Computed values

An O atom (of a hydroxyl; neighbours Ga at 1.93 Å (which has 3 O), In at 2.62 Å (6 O); H at 0.992 Å; 0.99 Å from the defect) at interstitial H (charge -1; as a hydroxyl; nearest metals Ga at 2.2 Å, Zn at 2.3 Å, Ga at 2.7 Å, Ga at 2.7 Å and In at 3.0 Å) in InGaZnO4 with an amorphous structure was studied in LAK ΔSCF on r2SCAN geometries (remark: a learned potential made the glass; metals trap two of the electrons, and in HSE06 such forms are almost never as stable as charge +1; without the cell's charged background, about 0.2 eV higher per unit of positive charge), where its E_B(O 1s) − ⟨E_B(O 1s, defect-free film)⟩ equals 0.93 eV. La2Rh3Si5 in Ibam (r2SCAN structure, axes c < a < b) was studied in DFT-HSE06, where its (ρ₀λ)_a, constant mean free path equals 34.8 ×10⁻¹⁶ Ω m², its ρ₀λ product along b (constant mean free path approximation) equals 25.5 ×10⁻¹⁶ Ω m², its ρ₀λ product along c (constant mean free path approximation) equals 19.2 ×10⁻¹⁶ Ω m² and its product of bulk resistivity and electron mean free path ρ_0λ (constant λ, conductivity averaged over directions) equals 25.0 ×10⁻¹⁶ Ω m². A C monovacancy (V_C) in 3C-silicon carbide (3C polytype, charge +1, spin 1/2, about Cs symmetry, nucleus: C with 4 Si at 1.86 to 1.90 Å, 3.57 Å from the atom with the most spin, mean of 4 alike) was studied in DFT-HSE06, where its isotropic ¹³C hyperfine coupling constant equals 16.0 MHz, its ¹³C anisotropic hyperfine parameter b (A∥ = a + 2b) equals 2.91 MHz, its N↑ − N↓ in the atom's Voronoi cell equals 0.029 electrons, its site-projected net spin of s character (PAW sphere) equals 0.003 electrons and its integrated p spin density inside the atomic PAW sphere equals 0.014 electrons. the aqueous cleavage of the Si-N bond of Si(OH)3-NH2 (a cluster model of silicon nitride) by OH⁻ (1 further explicit water, etchant at 1 mol/L, associative path) was studied in DLPNO-CCSD(T)/CBS//B3LYP-D4 plus ωB97M-V/SMD solvation (remark: this method missed its lab check; with so few waters the separated reactants lie too high, so the etchant seems too reactive), where its reactant-complex free energy at 25 °C, referenced to the free reactants equals -20.7 kJ mol⁻¹, its ΔG‡(TS1) vs. separated reactants (Si–O formation + H transfer, 25 °C) equals 29.9 kJ mol⁻¹, its ΔG(INT1, adduct) at 25 °C relative to separated reactants equals -6.7 kJ mol⁻¹, its free energy of the hydrogen-transfer transition state TS2 with respect to the isolated reactants at 25 °C equals 10.9 kJ mol⁻¹, its Gibbs free energy of the second intermediate (adduct) relative to the separated reactants at 25 °C equals -5.1 kJ mol⁻¹ and its G(INT3, adduct) − G(separated reactants) at 25 °C equals -10.5 kJ mol⁻¹. C2H5* + O* -> C2H4* + OH* on Ru (10-15) was studied in harmonic transition-state theory on RPBE//rev-vdW-DF2, where its log10 of the forward rate constant in site⁻¹ s⁻¹ at 200 °C and unit coverages equals 0.3, its log10 of the forward rate constant in site⁻¹ s⁻¹ at 300 °C and unit coverages equals 2.6, its log10 of the forward rate constant in site⁻¹ s⁻¹ at 400 °C and unit coverages equals 4.2 and its log₁₀(k_−1/s⁻¹), reverse step, per site with θ = 1 for each reacting adsorbate, T = 300 °C equals 1.2. amorphous W64B20N16 with one added Ir atom (initially placed in the largest voids and relaxed, averaged over sites) was studied in RPBE on r2SCAN geometries (remark: the same calculation in r2SCAN missed its lab check; a learned potential made the glass; other atoms move most in some hops; single hops understate the barrier to diffusion), where its E_m of the easiest single hop equals 2.01 eV and its solution energy at the saddle point of the lowest-barrier hop, relative to bulk Ir equals 2.19 eV. Within one-shot HSE06 on r2SCAN+rVV10 orbitals and geometries, an unsupported 6-cation-layer HfO2 (-111) slab cleaved from the monoclinic P21/c phase (clean film with 2 Dy on the Hf sublattice and 1 O vacancy per cell (A = 44 Å²), Dy in the second-outermost cation layer) (remark: the same calculation in r2SCAN+rVV10 missed its lab check) is found to have a segregation energy from the film's middle (negative if favorable) of -0.314 eV per Dy. polar orthorhombic HfO2 with Si substituting for 6.25% of the cations (in-plane lattice fixed to the polar phase's (001) plane at +2% biaxial strain, most stable orientation of this phase, one Hf30Si2O64 special quasirandom structure) was studied in DFT-PBEsol (remark: not checked against measurements), where its energy relative to the monoclinic film equals 66.1 meV per formula unit. Within DFT-HSE06, a vacancy of Ti in rutile TiO2 in P42/mnm (charge 0, spin 1, about C1 symmetry, nucleus: Ti with 6 O at 1.80 to 2.06 Å, 4.04 Å from the atom with the most spin) (remark: the state is in doubt) is found to have a ⁴⁷Ti principal hyperfine coupling constant (smallest in magnitude) of -0.23 MHz, a ⁴⁷Ti principal hyperfine coupling constant (intermediate in magnitude) of -0.24 MHz, a largest-magnitude principal value of the ⁴⁷Ti hyperfine tensor of -0.55 MHz and a core-polarization (CP) term of the ⁴⁷Ti contact hyperfine interaction of 0.01 MHz. *ZnF2 → *ZnF + *F over W(110) was studied in rev-vdW-DF2 (remark: this method puts whole depositions too far uphill; an adsorbate has partly split), where its reaction energy E_rxn, non-interacting separate adsorbates equals -0.27 eV. Within DFT-PBEsol, antisite mixing between the sublattices of nickel disilicide (NiSi2) in #225 (long-range order parameter S = 0.89, with 1 fully ordered and 0 fully disordered) is found to have a crystal density of 4.83 g/cc and a relative volume difference from the pristine crystal with the same number of sites (uncertain by 0.5 percentage points or more) of 0.7 %. an isolated pair of neutral K and Mn atoms (lowest electronic state found, spin-unrestricted) was studied in scalar-relativistic r2SCAN, where its difference between the numbers of majority- and minority-spin electrons at 0.2 Å equals 0.00, its difference between the numbers of majority- and minority-spin electrons at 0.25 Å equals 0.00, its difference between the numbers of majority- and minority-spin electrons at 0.3 Å equals 0.00, its difference between the numbers of majority- and minority-spin electrons at 0.35 Å equals 0.00, its difference between the numbers of majority- and minority-spin electrons at 0.4 Å equals 0.00 and its difference between the numbers of majority- and minority-spin electrons at 0.45 Å equals 0.00. Within rev-vdW-DF2, MoO2(acac)2 adsorbed on Mo(110) precovered with 24.0 B per nm² (1.75 nm² cell, acac: acetylacetonate) (remark: this method missed its lab check on clean surfaces; a ligand has nearly left the adsorbed molecule; an adsorbed state may be short-lived; the search may have missed a lower arrangement of the layer; it binds differently on the clean surface) is found to have a coverage-induced change in adsorption energy from the clean surface (positive if weaker) of 3.03 eV. Mg:Hf0.5Zr0.5O2 in the antipolar Pbca phase, 3.12 cation% Mg, with compensating V_O on 1.56% of O sites (in-plane lattice fixed to the polar phase's (001) plane at -3% biaxial strain, most stable orientation of this phase, one Zr16Hf15MgO63 special quasirandom structure) was studied in HSE06 on r2SCAN+rVV10 geometries (remark: not checked against measurements), where its highest occupied electronic level measured from that of the polar Pca2_1 film, with energies lined up at the anions equals -0.20 eV and its conduction-band offset relative to the polar Pca21 film (anion-aligned) equals -0.03 eV. B on Ga's site next to O on As's site in zinc-blende GaAs in F-43m (charge -1) was studied in DFT-r2SCAN (remark: such values missed their lab check, which had only other elements; one k-point can split like atoms by about 0.3 eV), where its initial-state Ga 2p core-level shift ΔE_B with respect to the perfect crystal for the atom at 6.0 Å from the defect centre equals -0.36 eV. Within DFT-r2SCAN, the Cu interstitial adjacent to a Si-for-Hf substitution (Cu_i–Si_Hf) in monoclinic hafnium oxide in #14 (charge -1, C1 symmetry, local vibrational mode: the 2nd highest of 2, mainly a stretch of O-Si) (remark: its lab check passed, but had no case like this; may lie within the host's longitudinal optical band) is found to have a Δω_harm (²⁸Si→³⁰Si at defect Si) of -4.9 cm-1. The reaction SiH2Cl2(g) → SiH2Cl* + Cl* (dissociative adsorption) at the two atoms of one dimer (bare Si and bare Si) on otherwise H-covered Si(001)-2×1, with one As atom just under the site (2.36 nm² cell) was studied in transition-state theory on rev-vdW-DF2//r2SCAN+rVV10 (remark: r2SCAN+rVV10 missed its lab check on barriers; a barrierless path may exist), where its base-10 logarithm of the per-site rate (s⁻¹, per free site) of barrier crossing from the gas at 1 Torr and 400 °C equals 1.3, its base-10 logarithm of the per-site rate (s⁻¹, per free site) of barrier crossing from the gas at 1 Torr and 600 °C equals 1.3, its base-10 logarithm of the per-site rate (s⁻¹, per free site) of barrier crossing from the gas at 1 Torr and 800 °C equals 1.4, its base-10 logarithm of the per-site rate (s⁻¹, per free site) of barrier crossing from the gas at 1 Torr and 1000 °C equals 1.5, its base-10 logarithm of the rate constant (s⁻¹) at 400 °C, with the adsorbed state as the initial state equals 9.6 and its base-10 logarithm of the rate constant (s⁻¹) at 600 °C, with the adsorbed state as the initial state equals 10.1. BuNH2 adsorbed on α-cristobalite SiO2(101) with 2.4 OSiMe3 and 2.4 OH per nm² (adsorbed as the whole molecule, 0.61 per square nanometre) was studied in RPBE-D3//r2SCAN+rVV10 (remark: not checked against measurements; one of several forms of this termination), where its binding energy to the surface (negative if bound) equals -0.87 eV. V_Si on the Rh/Si-terminated (010) surface of MnP-type RhSi (without surface reconstruction) was studied in DFT-r2SCAN (remark: this method missed its lab check on pure metals' adatoms; a lower path may exist), where its migration energy barrier in the [100] direction equals 1.34 eV, its Q_∥ (E_f + E_m) for diffusion parallel to [100], stoichiometric crystal at 300 °C equals 2.12 eV, its energy barrier to migration at right angles to [100] equals 1.41 eV and its activation energy for diffusion perpendicular to [100] (formation + migration), stoichiometric crystal at 300 °C equals 2.19 eV. monoclinic (P21/c) ZrO2 with Ba on 3.12% of the cation sites and compensating vacancies on 1.56% of the O sites (clamped to the polar phase's (111) plane at +2% biaxial strain, in its own lowest orientation, one quasi-random Zr31BaO63 cell) was studied in DFT-PBEsol (remark: not checked against measurements), where its one third of the trace of the static dielectric tensor at fixed strain equals 22.3, its clamped static out-of-plane κ for a long axis about 55° and a 2-fold axis about 55° to the film normal, the normal lying in the obtuse angle equals 23.3, its mean high-frequency relative permittivity equals 5.44, its smallest principal component of the clamped static dielectric tensor equals 18.7, its intermediate principal static dielectric constant at constant strain equals 23.7 and its largest principal static dielectric constant at fixed strain equals 24.4. an isolated neutral Te–Re atom pair (classical trajectories on the repulsive branch of the lowest potential curve found, at the stated c.m. energy) was studied in scalar-relativistic r2SCAN (remark: not checked against measurements), where its σ_m at 100 eV equals 5.74 Å², its σ_m at 300 eV equals 3.74 Å², its σ_m at 1000 eV equals 2.14 Å² and its σ_m at 3000 eV equals 1.20 Å². Within DFT-r2SCAN, substitutional B on the In site at the P core of the Lomer edge dislocation in indium phosphide (InP) in #216 (Burgers vector 1/2⟨110⟩, line along ⟨110⟩, glide plane (001), core structure: 5/7 ring, one defect per 16.7 Å of line) (remark: this method missed its lab check in Si; the crystal between the cell's cores is strongly sheared) is found to have a binding energy to the dislocation in charge state 0 (positive = attractive) of 1.47 eV. Co(CO)3(NO) adsorbed on amorphous Si3N4 surface with 4.3 NH2 nm⁻² and 4.3 NH nm⁻² (surface cell area 1.16 nm²) was studied in HSE06-D3(BJ)//r2SCAN+rVV10 (remark: not checked against measurements; its electronic state is in doubt; one patch of a glass that a learned potential made; the reference surface relaxed to a lower form; the slab has a lower form), where its energy of molecular adsorption, with negative values meaning bound equals -0.60 eV. the first intermediate in the aqueous oxidation of the Ge-Si bond of Ge(SiH3)(OH)2-SiH3 (a cluster model of SiGe) by HO2⁻ (no further explicit waters, etchant at 1 mol/L, multistep oxidation; at this point: with the bond whole) was studied in B3LYP-D4/C-PCM, where its length of the Ge–Si bond to the leaving group equals 2.690 Å.